m-O2Zr, Nb_Zr–Cl_O, charge +1, spin 1/2, on the O site with 3 Zr at a mean 2.09 Å, about C1 symmetry, nucleus: Cl with 1 Nb at 2.37 Å, 2 Zr at 2.45 to 2.62 Å and 3 O at 2.63 to 2.70 Å, part of the defect, 2.37 Å from the atom with the most spin; DD-PBE0 on HSE06 geometries; Voronoi atomic spin population ρ 0.024 electrons
4H-SiC (space group P63mc), Be on Si's site next to vanadium (V, which isn't a vacancy) on Si's site, 4H polytype, charge -2, spin 1/2, on the hexagonal site of Si and the quasi-cubic site of Si, about Cs symmetry, nucleus: V with 4 C at 1.85 to 2.09 Å, part of the defect and with the most spin; r2SCAN on HSE06 geometries; Voronoi atomic spin population ρ 1.006 electrons
HfO4Zr (space group Pc), F_O–F_O, polar orthorhombic phase, Hf and Zr in alternate (001) planes, charge -1, spin 1/2, on the O site with 1 Hf and 2 Zr at a mean 2.11 Å and the O site with 1 Hf and 2 Zr at a mean 2.11 Å, about C1 symmetry, nucleus: Zr with 5 O at 2.17 to 2.80 Å and 2 F at 2.20 to 2.32 Å, with the most spin; r2SCAN on HSE06 geometries (remark: this charge is never the stable one); Voronoi atomic spin population ρ 0.425 electrons
monoclinic HfO2, Li_i–Ba_Hf, charge 0, spin 1/2, about C1 symmetry, nucleus: Hf with 7 O at 2.00 to 2.35 Å, 2.13 Å from the atom with the most spin; r2SCAN on HSE06 geometries (remark: this charge is never the stable one); Voronoi atomic spin population ρ -0.003 electrons
Si, Ni_i–Sn_Si, charge +1, spin 1/2, about Cs symmetry, nucleus: Si with 4 Si at 2.34 to 2.47 Å and 1 Ni at 2.37 Å, 2.37 Å from the atom with the most spin, mean of 2 alike; hybrid DFT (HSE06) (remark: sensitive to the k-mesh); Voronoi atomic spin population ρ 0.009 electrons; spin-up minus spin-down s occupation in the atom's PAW sphere -0.001 electrons; spin-up minus spin-down p occupation in the atom's PAW sphere 0.002 electrons; integrated d spin density inside the atomic PAW sphere 0.002 electrons
AsGa, point defect Ir_Ga, charge 0, spin 1, about Cs symmetry, nucleus: Ir with 4 As at 2.38 to 2.41 Å, part of the defect and with the most spin; PBEsol on HSE06 geometries (remark: the ground state is unsure); Voronoi atomic spin population ρ 0.735 electrons
beta-Ga2O3, S_O–Fe_Ga, charge 0, spin 5/2, on the O site with 3 Ga at a mean 1.91 Å and the Ga site with 6 O at a mean 2.00 Å, about C1 symmetry, nucleus: Fe with 5 O at 1.94 to 2.15 Å and 1 S at 2.31 Å, part of the defect and with the most spin; DD-PBE0 on HSE06 geometries; Voronoi atomic spin population ρ 4.260 electrons
hexagonal La2O3 (space group P-3m1), Mn on La's site, charge -1, spin 5/2, about C3v symmetry, nucleus: La with 7 O at 2.37 to 2.82 Å, 3.91 Å from the atom with the most spin, mean of 6 alike; DD-PBE0 on HSE06 geometries; Voronoi atomic spin population ρ 0.004 electrons
α-quartz SiO2 (space group P3221), S on O's site next to a vacancy of O, charge +1, spin 1/2, about C1 symmetry, nucleus: Si with 3 O at 1.61 to 1.62 Å and 1 S at 2.10 Å, 3.45 Å from the atom with the most spin; r2SCAN on HSE06 geometries (remark: this charge is never the stable one); Voronoi atomic spin population ρ 0.018 electrons
C (space group Fd-3m), B on C's site next to N on C's site, charge -1, spin 1/2, about Cs symmetry, nucleus: C with 4 C at 1.53 to 1.55 Å, 2.36 Å from the atom with the most spin, mean of 2 alike; r2SCAN on HSE06 geometries; Voronoi atomic spin population ρ 0.028 electrons
β-Si3N4 (space group P63/m), Ir on Si's site, charge -1, spin 1, about Cs symmetry, nucleus: Si with 4 N at 1.66 to 1.73 Å, 3.17 Å from the atom with the most spin; r2SCAN on HSE06 geometries (remark: the ground state is unsure); Voronoi atomic spin population ρ 0.022 electrons
AlN, Ti_Al–Hf_Al, charge -1, spin 3/2, about C1 symmetry, nucleus: Ti with 4 N at 2.07 to 2.18 Å, part of the defect and with the most spin; DD-PBE0 on HSE06 geometries (remark: the ground state is unsure); Voronoi atomic spin population ρ 1.665 electrons
cubic Y2O3 (space group Ia-3), vacancy of O next to a vacancy of Y, charge -2, spin 1/2, on the Y site with 6 O at a mean 2.28 Å, about C1 symmetry, nucleus: O with 4 Y at 2.23 to 2.38 Å, 2.25 Å from the atom with the most spin; r2SCAN on HSE06 geometries; Voronoi atomic spin population ρ 0.013 electrons
zinc-blende GeSi, point defect Tc_Si, an ordered alloy, charge 0, spin 1/2, about D2d symmetry, nucleus: Ge with 4 Si at 2.40 to 2.41 Å, 6.06 Å from the atom with the most spin, mean of 8 alike; PBEsol on HSE06 geometries (remark: another electronic state than HSE06's; not a gapped ground state in this method); Voronoi atomic spin population ρ 0.002 electrons
GaP, point defect Mn_Ga, charge 0, spin 2, about C3v symmetry, nucleus: Mn with 4 P at 2.40 to 2.42 Å, part of the defect and with the most spin; hybrid DFT (HSE06); Voronoi atomic spin population ρ 4.439 electrons; spin-up minus spin-down s occupation in the atom's PAW sphere 0.038 electrons; spin-up minus spin-down p occupation in the atom's PAW sphere 0.053 electrons; integrated d spin density inside the atomic PAW sphere 4.089 electrons
monoclinic GaInO4Zn (space group P2/m), V_In–Hf_In, Ga and Zn ordered in rows, charge -1, spin 1/2, on the In site with 6 O at a mean 2.19 Å and the In site with 6 O at a mean 2.19 Å, about C1 symmetry, nucleus: In with 6 O at 2.11 to 2.26 Å, 3.99 Å from the atom with the most spin; r2SCAN on HSE06 geometries; Voronoi atomic spin population ρ 0.000 electrons